Simulation summary

AlBN2 (space group Cm, #8) | rVV10 | lattice constant a: 22.04 Å | lattice constant b: 2.695 Å | lattice constant c: 4.602 Å | density: 3.199 g/cm³ | mean distance to the nearest neighbour: 1.631 Å | β of the conventional cell: 91.38 °
Al3PBiSb (space group P3m1) | SCAN (remark: doubtful: so small a gap may close between the k-points) | theoretical band gap: 0.1 eV
Ni5Lu (space group P6/mmm, #191), biaxial ε∥ = -2.4%, (11-20) plane | DFT (PBEsol) | strain normal to the (11-20) plane: 2.183 %
GeSi3O8 (space group C2), at 16 GPa | DFT (PBEsol) | longest distance from Si to its first shell of neighbours: 1.623 Å | change in volume: -31.31 %
Au2Sc (space group P6/mmm, #191), pressure: 3 GPa | rSCAN | volume: 19 Å³/atom
Cd2SiGeO6 (space group R-3) | PBE+rVV10L | mean electron effective mass: 0.23 m_e
Al3PAs2 (space group I-4m2, #119) | DFT-LDA | volume: 22 Å³/atom
zincblende zinc sulfide, ε = +1% along [110], all other strain components zero | DFT (PBE) | theoretical band gap: 2.0 eV; vs expt.: unstrained ZnS (β, F-43m): band gap 3.6 eV (0 K)
GeSiO4 (space group I41/a, #88), at the lattice parameters of ZrSiO4 | DFT (PBE) | mean distance to the nearest neighbour: 1.771 Å | mean distance from the Ge site to its 8 nearest neighbours: 2.204 Å
In3As2Sb (space group P3m1, #156) | DFT (PBEsol) | bulk modulus: 50 GPa
cubic barium fluoride | DFT-LDA | mean electronic relative permittivity: 2.372; vs expt.: electronic permittivity 2.18
W2ZrN3 (space group Immm) | SevenNet-0 (machine-learned potential) (remark: doubtful: it relaxed to a cell whose proportions differ from the given one's by over 8%) | highest zone-centre vibration of the computed cell: 589.5 cm⁻¹
half-Heusler MgLiP (space group F-43m, #216) | DFT (PBEsol) | lattice constant a: 5.968 Å | density: 1.944 g/cm³ | mean distance to the nearest neighbour: 2.584 Å | shortest distance from P to its first shell of neighbours: 2.584 Å | longest distance from P to its first shell of neighbours: 2.584 Å; vs expt.: a = 6.003 Å (MgAgAs type)
Sn2ZrPb3O9 (space group Amm2, #38) | SevenNet-l3i5 (machine-learned potential) | lowest optical phonon at the zone centre (negative if imaginary): -47.56 cm⁻¹
cubic Na3SbSe4 (space group I-43m), +2.4% biaxial strain in the (001) plane | DFT (PBE) | energy relative to the unstrained cell: 2.592 meV/atom | mean in-plane stress, positive in tension: 0.767 GPa
21R-silicon carbide, biaxial ε∥ = +1%, (11-20) plane | DFT-LDA | mean electron effective mass: 0.51 m_e; vs expt.: unstrained SiC (phase not stated): electron mass 0.6 m_e (mean value)
AlGaO3 (space group Cm, #8), biaxial ε∥ = +2%, (001) plane | PBE+D3(BJ) (remark: doubtful) | hole mass (harmonic mean over directions): 4.625 m_e
Al8P3As5 (space group Cm, #8), 46% unlike-species pairs, Cm ordering | GFN1-xTB (tight binding) | volume: 21 Å³/atom
BiSbSe2Te, sheet | DFT (PBEsol) | lowest optical phonon at the zone centre (negative if imaginary): 47.19 cm⁻¹
ZnLi3 (space group Fm-3m, #225), at the lattice parameters of Li3Au | DFT (PBEsol) (remark: without LO-TO splitting) | highest zone-center phonon frequency: 396 cm-1
Fe9Mn14Y6 (space group Fm-3m, #225) | DFT (PBE) | net magnetic moment: 0.1 μB/atom
Cr2BiLaO6 (space group R3, #146), pressure: 5 GPa | r2SCAN meta-GGA | mean electron effective mass: 0.47 m_e
C54 titanium disilicide | WC | density of states within about 0.2 eV of the Fermi level: 0.364 states/eV per atom
AuIn (space group P4/mmm), started as Cmmm | DFT (PBEsol) | volume: 20 Å³/atom
W2SeTe3 (space group P3m1, #156), biaxial ε∥ = -1.6%, (0001) plane | SevenNet-l3i5+D3(BJ) (machine-learned potential) | energy relative to the unstrained cell: 6.181 meV/atom | mean in-plane stress, positive in tension: -2.705 GPa
In3AgNi2 (space group Cmmm, #65) | r2SCAN meta-GGA | volume: 19 Å³/atom
Al4CuRh (space group Cmmm, #65) | DFT (PBEsol) | volume: 16 Å³/atom
YScN2 (space group P4/mmm, #123) | DFT (PBE) | lowest optical phonon at the zone centre (negative if imaginary): -145.2 cm⁻¹
Mg2GeSiO6 (space group R3, #146), biaxial ε∥ = -1%, (0001) plane | HSE06@PBE | theoretical smallest direct gap: 6.819 eV
RhRu (space group C2, #5) | r2SCAN meta-GGA | volume: 14 Å³/atom
Ga3AlN4 (space group P3m1) | DFT (PBEsol) | formation energy: -0.8 eV/atom
Zr2SrBaO6 (space group R3m, #160) | DFT (PBEsol) | formation energy: -3.4 eV/atom